DFT results

When NaLiAu₂Br₄ (P2/m, no. 10) is calculated with DFT-r2SCAN, the mean electron mass is 0.43 m_e.
When Cd₄HgTe₅ (Cm, no. 8) is calculated with DFT-PBEsol, the mean electron mass is 0.03 m_e.
We ran MS0 on In₂GaAl₂Sb₅ (I4̄m2, no. 119) and found that its mean electron mass is 0.05 m_e.
When Cs2TiBr5I (I4mm) is calculated with DFT-r2SCAN (remark: doubtful), the mean electron mass is 2.29 m_e.
When Sr2Nb2O7 (C2/m) is calculated with HSE03 (remark: doubtful), the mean electron mass is 2.03 m_e.
When a sheet of Sn2ZrF8 (C2/m) (2 layers) is calculated with HISS, the mean electron mass is 2.01 m_e.
When a sheet of Sb₆S₄Se₂Te₃ (Cm, no. 8) (2 layers) is calculated with rVV10, the mean electron mass is 0.12 m_e.
We ran optB88-vdW on CsRbHg₃Sn₂S₈ (P1, no. 1) and found that its mean electron mass is 0.28 m_e.
We ran DFT-r2SCAN on Ca₁₀N₄SeS₃ (P1, no. 1) and found that its mean electron mass is 0.37 m_e.
We ran r2SCAN+D3(BJ) on Ga₂Te₂S₃ (C2/m, no. 12) and found that its mean electron mass is 0.37 m_e.
We ran DFT-PBEsol on orthorhombic perovskite cadmium hafnate and found that its mean electron mass is 0.31 m_e.
When CdMg₂HgS₃Se (Amm2, no. 38) is calculated with DFT-PBEsol, the mean electron mass is 0.16 m_e.
When Sc₄Te₃Se₃ (C2, no. 5) is calculated with AM05 (remark: doubtful), the mean electron mass is 0.98 m_e.
We ran r2SCAN+rVV10 on Sb₂ScAlO₆ (R3m, no. 160) and found that its mean electron mass is 0.50 m_e.
When a sheet of InGaSTe (R3m) (3 layers) is calculated with r2SCAN+D3(BJ), the mean electron mass is 0.20 m_e.
We ran SCAN on cubic cesium lead bromide (Pm3̄m, no. 221) and found that its mean electron mass is 0.23 m_e.
We ran r2SCAN+D3(BJ) on a sheet of copper(II) sulfate (P2₁/m, no. 11) (2 layers) (remark: not the ground state; doubtful) and found that its mean electron mass is 3.83 m_e.
When LaCoPoO₆ (P312, no. 149) is calculated with PBEsol+SOC, the mean electron mass is 1.32 m_e.
When a sheet of bismuth telluride (R3m, no. 160) (2 layers) is calculated with HISS, the mean electron mass is 0.10 m_e.
When ScIn₃S₆ (P2₁/m, no. 11) is calculated with DFT (LDA), the mean electron mass is 0.16 m_e.
We ran DFT-PBEsol on AuAlS₂ (C2/c, no. 15) and found that its mean electron mass is 0.24 m_e.
When YLuTa₂O₈ (I4̄, no. 82) is calculated with revTPSS, the mean electron mass is 1.91 m_e.
We ran DFT-HSE06 on NaSc₂NbN₄ (Fmm2, no. 42) and found that its mean electron mass is 1.55 m_e.
When Cu₄AlGa₃O₈ (C2/m, no. 12) is calculated with DFT-PBEsol, the mean electron mass is 0.51 m_e.